DFT results

formula; functional; mean ε∞
half-Heusler ScPdBi; r2SCAN; 22.10